Computed values

With r2SCAN+rVV10 shifted to the HSE06 gap, we obtain for C11H15N3O3 (space group #2) a refractive index at long wavelengths of 1.72, an electronic permittivity of 2.94, a refractive index at 589 nm of 1.76, a birefringence at long wavelengths of 0.370, a birefringence at 589 nm of 0.439 and a Abbe number of 19.